Simulation summary

monoclinic Ba3Sr3P3ICl2 [Cm, no. 8]
functional: DFT (LDA)
remark: doubtful: it includes the strain energy of another functional's geometry
ΔE_mix vs. R3m BaSrPCl and R3m BaSrPI: 16.76 meV/atom